Calculated properties

With PBEsol at r2SCAN's lattice, we obtain for Al on Ga's site next to interstitial F in wurtzite GaN [P63mc] (charge +1, Cs symmetry, local vibrational mode: the 3rd highest of 7, mainly a stretch of N-F) (remark: may lie within the host's longitudinal optical band) a vibrational frequency in the harmonic approximation of 732 1/cm.
With HISS, we obtain for a Si vacancy with added 2 H near the interface of SiO2 on the polar faces of 4H-SiC (3.2 Å into the 4H-SiC from interface 1, the Si face, (0001), of 4H-SiC against SiO2) (remark: one site in one model; a broken-symmetry spin state; the same calculation in HSE06 missed its lab check) a (0/-1) charge transition level above the VBM of 4H-SiC of 1.79 eV.
With r2SCAN+rVV10 with PBEsol's Born charges and ε∞, we obtain for anatase TiO2 with 1 Si for Ti in 8 formula units ((101) film at 0% biaxial strain, space group P-42m, the ideal anatase cell's axes, single domain at 0 K and fixed strain) (remark: this method missed its lab check) an isotropic average of the static dielectric tensor of 36.6, a static out-of-plane permittivity of 40.4, a static dielectric constant along a of 43.0, an εb(0) of 43.0 and a c-axis static dielectric constant of 23.9.
Calculations on gaseous (CH2SiH2)3⁺ (doublet, cation of: 1,3,5-trisilacyclohexane) with ωB97X-D3(BJ) yield a shortest bond distance r(C–H) of 1.099 angstrom, a longest bonded C–H distance of 1.105 angstrom, a shortest bond distance r(C–Si) of 1.829 angstrom, a longest bonded C–Si distance of 1.974 angstrom, a shortest bond distance r(Si–H) of 1.475 angstrom and a longest bonded Si–H distance of 1.497 angstrom.
With HSE06 on r2SCAN geometries, we obtain for an O atom (neighbours Ga at 1.85 Å (which has 4 O), In at 2.14 Å (4 O), Zn at 2.17 Å (4 O), Zn at 2.48 Å (5 O); 1.66 Å from the defect) at an O vacancy (charge +1; the missing O was bonded to 1 In, 1 Ga and 1 Zn; nearest metals In at 1.8 Å, Ga at 2.2 Å, Zn at 2.2 Å, Zn at 2.8 Å and Ga at 3.0 Å) in amorphous InGaZnO4 (cooled at 3 K/ps) (remark: not checked against measurements; a learned potential made the glass; it may ionize in a larger cell; this form is never the stable one in HSE06) an isotropic ¹⁷O hyperfine constant a_iso of -86.0 MHz, a ¹⁷O hyperfine principal value (smallest in magnitude) of -73.0 MHz, an oxygen-17 principal hyperfine parameter A of intermediate magnitude of -73.0 MHz and a ¹⁷O hyperfine tensor eigenvalue of greatest magnitude of -111 MHz.
With RPBE + dilute-defect thermodynamics, we obtain for interstitial Li in Al3Li [Pm-3m] (Li-Li dumbbell on Li's site, oriented about ⟨001⟩) (remark: not checked against measurements) an apparent defect formation energy at 300 °C, stoichiometric composition of 1.97 eV, an apparent activation energy of defect formation at 300 °C for a 0.2 at.% Al excess of 2.01 eV and an apparent activation energy of defect formation at 300 °C for a 0.2 at.% Li excess of 1.93 eV.
With transition-state theory on optB88-vdW//r2SCAN+rVV10 (no better than guessing on published processes), we obtain for the initial uptake of MoOCl4 after the inhibitor butanal (100 Pa; a full layer wherever it stays) on bare (100) face of TiN vs. amorphous Al2O3 with 7.2 OH per nm² (precursor at 10 Pa) (remark: r2SCAN+rVV10 missed its lab check on sticking probabilities; first steps on ideal surfaces, not a film's selectivity; one patch of a glass that a learned potential made; the limits are for a further step that takes 1 s or no time; the slab has a lower form; this approach missed its lab check on selectivity; uptake on Al2O3 is rough) a lower limit of lg(r_TiN(100)/r_Al2O3) at 250 °C of -11.7, a lower limit of lg(r_TiN(100)/r_Al2O3) at 400 °C of -13.3, a lower limit of lg(r_TiN(100)/r_Al2O3) at 550 °C of -14.3, an upper limit of lg(R_TiN(100)/R_Al2O3) at T = 250 °C of 0.0, an upper limit of lg(R_TiN(100)/R_Al2O3) at T = 400 °C of -0.4 and an upper limit of lg(R_TiN(100)/R_Al2O3) at T = 550 °C of -1.1.
Calculations on a vanadium-on-tungsten substitution in 2H-tungsten(IV) selenide [P63/mmc, no. 194] with HSE06 hybrid DFT (remark: this method missed its lab check) yield a highest stable defect charge state of 0.00 e and a lowest stable charge state of -1 e.
Calculations on the titanium-hydrogen pair (Ti_Si–H_i) in 4H-carborundum (4H polytype, charge -1, Cs symmetry) with r2SCAN meta-GGA yield a H-Ti bond distance at the defect site of 1.746 angstrom and a net integrated spin magnetization of 0 Bohr magnetons.
Calculations on the reaction Si-C + HCl → Si-Cl + H-C of one molecule with one Si-C bond in a-SiCN:H with 39 at.% H (modeled as Si36N22C28H54) (at one 1.87 Å bond picked as typical, with the attacked Si bonded to 1 N and 3 C, and the leaving C to 2 H and 2 Si at angles of 105°, 113° and 117° to the bond) with r2SCAN+rVV10 (remark: the glass is a bond-switching model; the highest of 2 saddles) yield a zero-point energy correction to the transition-state energy relative to the free gas and the empty glass of 0.10 eV.
Calculations on Si in place of one Ir atom 4.4 Å below the Ir(111) surface with BEEF-vdW on rescaled rev-vdW-DF2 geometries (remark: the same calculation in rev-vdW-DF2 missed its lab check on pure metals) yield an energy to replace one iridium atom with silicon using the elemental solids as reservoirs of -0.24 eV.
Calculations on tetragonal palladium monoxide (r2SCAN structure) with r2SCAN+SOC (remark: it has a gap, or nearly one, in some functional, so may be no metal) yield a ρ₀λ product along a (constant mean free path approximation) of 65.9 ×10⁻¹⁶ Ω m², a c-axis ρ₀λ figure of merit in the constant-mean-free-path approximation of 88.5 ×10⁻¹⁶ Ω m² and a ρ·λ (constant-MFP model, with ρ taken as 3/Tr σ) of 72.1 ×10⁻¹⁶ Ω m².
With ωB97X-D3(BJ), we obtain for gaseous Ti(C5Me5)(OMe)3 (name: trimethoxo(pentamethylcyclopentadienyl)titanium) a shortest distance from the central titanium atom to a ligand carbon atom of 2.335 angstrom, a center-to-ligand d_max(Ti–C) of 2.380 angstrom, a shortest distance from the central titanium atom to a ligand oxygen atom of 1.796 angstrom, a center-to-ligand d_max(Ti–O) of 1.846 angstrom, a smallest C5Me5-Ti-O angle of 110 degrees and a largest C5Me5-Ti-O angle of 119 degrees.
Calculations on an O atom (neighbours Ga at 1.85 Å (which has 3 O), Ga at 1.90 Å (4 O), Zn at 1.96 Å (4 O); 3.06 Å from the defect) at an O vacancy (charge +1; the missing O was bonded to 1 Ga and 3 Zn; nearest metals Ga at 1.8 Å, Zn at 2.1 Å, Zn at 2.7 Å, Ga at 2.8 Å and Zn at 3.1 Å) in amorphous Ga-Zn oxide (Ga:Zn = 1:1) with HSE06 on r2SCAN geometries (remark: a learned potential made the glass; this form is never the stable one in HSE06) yield a local s spin magnetization inside the PAW sphere of 0.005 electrons and a p-projected spin density integrated over the atomic PAW sphere of 0.056 electrons.
With HSE06 hybrid DFT, we obtain for an erbium substitutional on germanium in GeSi3 [P-4m2] (atomically ordered alloy) (remark: may be too deep; this method missed its lab check; 4f levels left out) a (0/-) CTL above the VBM of 0.34 eV and a (0/-) CTL below the CBM of 0.58 eV.
Calculations on the reaction N-H* + ZrCl4 → N-ZrCl3* + HCl (first ligand exchange) on α-cristobalite SiO2(101) with 4.9 NH2 per nm² (1.63 nm² cell) with r2SCAN+rVV10 (remark: the surface is metastable, as it has a lower form; charges from the smooth valence density) yield a Bader atomic charge on the reacting N centre at the saddle point of -1.74 e, a Bader atomic charge on the reacting H centre at the saddle point of 0.42 e, a Bader atomic charge on the reacting Zr centre at the saddle point of 2.45 e and a Bader atomic charge on the reacting Cl centre at the saddle point of -0.59 e.